{"compound": "GeBr2F2", "space_group": "C2/c, no. 15", "method": "HSE06", "computed E_g^dir [eV]": 4.86, "computed electronic band gap E_g with SOC included [eV]": 4.74}
{"compound": "YSc3Ni4", "space_group": "R-3m, no. 166", "method": "r²SCAN", "density [g cm⁻³]": 5.75, "energy above the convex hull of competing phases [meV/atom]": 33, "E_coh [eV/atom]": 4.76, "density of states at the Fermi energy [per eV per atom]": 0.64}
{"compound": "Li4Ge5O12", "space_group": "P-1", "method": "r²SCAN+rVV10", "shear modulus [GPa]": 65, "Young's modulus [GPa]": 159}
{"compound": "Bi4Sb3Te", "space_group": "P-3m1", "method": "r²SCAN+rVV10", "shear modulus [GPa]": 19, "Young's modulus [GPa]": 48}
{"compound": "ErCu4Be", "space_group": "P-6m2, no. 187", "method": "r²SCAN", "density [g cm⁻³]": 8.65, "energy above the convex hull of competing phases [meV/atom]": 45, "density of states at the Fermi energy [per eV per atom]": 0.55}
{"compound": "LiLa2IrO6", "space_group": "P2_1/c, no. 14", "method": "r²SCAN", "remark": "the magnetic order is undecided", "max. atomic moment [μ_B]": 0.83, "saturation magnetic polarisation J_s [T]": 0.19, "energy advantage of parallel spin alignment over the best alternative arrangement [meV per magnetic atom]": -2}
{"compound": "Ba3Zn2Ga(100) slab", "space_group": "C2/c, no. 15", "method": "GGA-PBEsol", "γ_surf [J/m2]": 0.56}
{"compound": "YPt2Sn", "space_group": "P63/mmc", "method": "r²SCAN", "shear modulus [GPa]": 55, "Young's modulus [GPa]": 145}
{"compound": "CdGe2O5", "space_group": "P-1, no. 2", "method": "G0W0 from r²SCAN", "computed E_g,dir − E_g (G0W0, no excitonic effects) [eV]": 0.17}
{"compound": "Be8Cd8Sn16SbP31(1-10) slab", "space_group": "P1, no. 1", "method": "r²SCAN", "γ_surf [J/m2]": 0.80}
{"compound": "SrSb2O4", "space_group": "C2/m", "method": "r²SCAN+rVV10", "net magnetization [Bohr magnetons per atom]": 0.00}
{"compound": "LiNiVO4", "space_group": "P4322", "method": "r²SCAN+U", "shear modulus [GPa]": 73, "Young's modulus [GPa]": 185}
{"compound": "Au2InGaO4(01-11) slab", "space_group": "P-3m1, no. 164", "method": "r²SCAN", "γ_surf [J/m2]": 0.94}
{"compound": "Sc2Ni3P4", "space_group": "P-4m2, no. 115", "method": "r²SCAN", "shear modulus [GPa]": 84, "Young's modulus [GPa]": 213}
{"compound": "CaPtGe(101) slab", "space_group": "Pnma, no. 62", "method": "RPBE", "RPBE molecular adsorption energy of O2 [eV]": -2.67}
{"compound": "Rb24La7TiSb16O48", "space_group": "C2/m", "method": "r²SCAN", "V/N [A^3/atom]": 21.1}
{"compound": "MgZr3N4(100) slab", "space_group": "I4/mmm, no. 139", "method": "r²SCAN", "remark": "on (100), with the saddle 0.53 eV below the gas", "r2SCAN H2O(g) dissociative chemisorption barrier [eV]": 0.00}
{"compound": "ScMg11Zn", "space_group": "C2/m, no. 12", "method": "r²SCAN", "enthalpy of formation [eV/atom]": 0.01}
{"compound": "AgCuAl2S4", "space_group": "I-4", "system": "(110) surface", "method": "r²SCAN", "γ_surf [J/m2]": 0.79}
{"compound": "Fe2Co3Al(11-20) slab", "space_group": "P-3m1, no. 164", "method": "r²SCAN", "E_vac − E_F [eV]": 4.86}
{"compound": "cubic Mg2Ge", "method": "RPA on RPBE's orbitals, for r²SCAN+rVV10's lowest face", "γ_RPA [J/m2]": 0.69}
{"compound": "fluorite-type PtAl2", "space_group": "Fm-3m", "method": "r²SCAN", "Wulff-averaged surface energy [J/m2]": 1.39, "ECS flatness": 1, "degree of elongation of the equilibrium particle shape": 1, "sphericity Ψ of the equilibrium particle shape": 0.93, "formation energy of a 5 nm nanoparticle [eV/atom]": -0.774}
{"compound": "brownmillerite Sr2In2O5", "method": "the study of doping limits (r²SCAN, against HSE06's band edges)", "upper limit of the Fermi level under n-type doping, measured down from the CBM [eV]": -0.47, "p-type pinning energy relative to the VBM [eV]": 0.17, "lesser of the p-type doping limit above E_V and the n-type doping limit below E_C [eV]": -0.47}
{"compound": "Cu16Fe8CrSi7Se32", "space_group": "C2", "method": "r²SCAN", "remark": "the magnetic order is undecided", "max. atomic moment [μ_B]": 3.31, "saturation magnetic polarisation J_s [T]": 0.00, "energy advantage of parallel spin alignment over the best alternative arrangement [meV per magnetic atom]": -6.5}